Computed values

DFT-HSE06 gives TiV2Ga3 (Cmmm) a lowest optical phonon frequency at Γ (imaginary shown as negative) of 178.9 cm^-1.